Within r2SCAN meta-GGA, Ti₂NiPdAu₂Al₂ (space group P4̄m2) is found to have a mean Bader charge (Ti) of 1.49 e, a mean Bader charge (Ni) of -0.95 e, a mean Bader charge (Pd) of -1.28 e, a mean Bader charge (Au) of -1.94 e and a mean Bader charge (Al) of 1.56 e.
Within r2SCAN+rVV10, CaPb2Sn3Se6 (space group C2/m) is found to have a nearest neighbours (Sn–Se) of 2.93 Å, a nearest neighbours (Ca–Se) of 2.96 Å and a nearest neighbours (Pb–Se) of 3.05 Å.
Within r2SCAN meta-GGA, CaGdON (space group P4/mmm) is found to have a volume of 15 Å³ per atom.
iridium diselenide (space group Pnma) was studied in r2SCAN meta-GGA, where its states at the Fermi level per eV per atom of its element (Ir 5d) equals 0.26 and its states at the Fermi level per eV per atom of its element (Se 4p) equals 0.22.
Fe₅Ga₂B₂ (space group Cmce) was studied in r2SCAN meta-GGA, where its nearest neighbours (B–B) equals 1.80 Å, its nearest neighbours (Fe–B) equals 2.13 Å and its nearest neighbours (Fe–Ga) equals 2.54 Å.
Within r2SCAN meta-GGA, Sr₂PdPtO₆ (space group R3̄) is found to have an electron mass (in the ab plane) of 1.9 m_e and an electron mass (along c) of 2.9 m_e.
Ti₄TaCo (space group Cmmm) was studied in r2SCAN meta-GGA, where its permittivity at 633 nm (ε1) equals 2.8 and its permittivity at 633 nm (ε2) equals 24.
Within r2SCAN meta-GGA, Fe₆CoGe (space group P4/mmm) is found to have a mean Bader charge (Fe) of 0.11 e, a mean Bader charge (Co) of -0.19 e and a mean Bader charge (Ge) of -0.45 e.
AgCrZrS₄ (space group Cm) was studied in r2SCAN shifted to the HSE06 gap, where its refractive index at 589 nm (nearly perpendicular to the bc plane) equals 3.29, its refractive index at 589 nm (at 5° from c) equals 3.84 and its refractive index at 589 nm (along b) equals 4.02.
BaYCoMnO₅ (space group Cm) was studied in r2SCAN+U, where its energy of formation equals -2.6 eV per atom.
Within HSE06 hybrid DFT, BaAu2BiSb (space group P21/m) is found to have a theoretical band gap of 0.0 eV.
HfP₂S₇ (space group Fddd) was studied in HSE06 hybrid DFT, where its theoretical least direct gap equals 2.76 eV, its theoretical band gap with spin-orbit coupling equals 2.68 eV and its theoretical least direct gap with spin-orbit coupling equals 2.76 eV.
LiV₅Cl₁₂ (space group C2/m) was studied in HSE06 hybrid DFT, where its sizes of the largest moments within atomic spheres (V) equals 2.49 μB.
Within HSE06 hybrid DFT, Li₂SrGeSe₄ (space group I4̄2m) is found to have a theoretical least direct gap of 2.22 eV and a theoretical band gap with spin-orbit coupling of 2.21 eV.
Within HSE06 hybrid DFT, RaSr₂(PO₄)₂ (space group R3̄m) is found to have a theoretical band gap of 7.0 eV.
SrGa₂I₈ (space group C2/m) was studied in r2SCAN+rVV10, where its electrons per atom (filled shells, Ga 4s) equals 1.1, its band centre from the valence band top (filled shells, Ga 4s) equals -6.67 eV, its electrons per atom (filled shells, Ga 4p) equals 1.8, its electrons per atom (filled shells, I 5p) equals 5.3 and its band centre from the valence band top (filled shells, I 5p) equals -1.22 eV.
ThNi₂Sn₂ (space group P4/nmm) was studied in r2SCAN meta-GGA, where its plasma frequency equals 4.22 eV, its rms Fermi velocity equals 5.51 ×10⁵ m/s, its resistivity times mean free path equals 15.7 ×10⁻¹⁶ Ω m², its lowest plasma frequency equals 3.72 eV, its highest plasma frequency equals 4.44 eV and its resistivity times mean free path along best axis equals 13.8 ×10⁻¹⁶ Ω m².
Ti2NbB4 (space group Immm) was studied in r2SCAN meta-GGA, where its energy of formation equals -0.9 eV per atom.
CaCu3Ga2 (space group P6/mmm) was studied in r2SCAN meta-GGA, where its bulk modulus equals 93 GPa.
Au₂Ga₂Sn (space group P6₃/mmc) was studied in r2SCAN meta-GGA, where its nearest neighbours (Au–Ga) equals 2.60 Å and its nearest neighbours (Au–Sn) equals 2.87 Å.
Mg₃Pd₄Pt₃P₂ (space group Cmmm) was studied in r2SCAN meta-GGA, where its resistivity times mean free path along worst axis equals 20.5 ×10⁻¹⁶ Ω m².
TlAgTe (space group Pnma) was studied in r2SCAN+rVV10, where its mean Bader basin volume (Tl) equals 28.8 Å³, its mean Bader basin volume (Ag) equals 21.2 Å³ and its mean Bader basin volume (Te) equals 33.0 Å³.
Tl₂Au₄S₃ (space group Pmmn) was studied in r2SCAN meta-GGA, where its field gradient Vzz (Tl) equals -9.47 ×10²¹ V/m² and its field gradient's asymmetry (Tl) equals 0.44.
Within r2SCAN meta-GGA, sodium dimolybdate (space group P1̄) is found to have a mean electron mass of 7.40 electron masses.